Q: What does LMBJ give for Li2MgCdN2 in R3m?
A: The electron effective mass m* is 0.25 m₀.

Q: What does N12 give for TaVIr2O8 in Immm (-1% biaxial strain in the (001) plane)?
A: The magnetic moment is 0.00 Bohr magnetons per atom.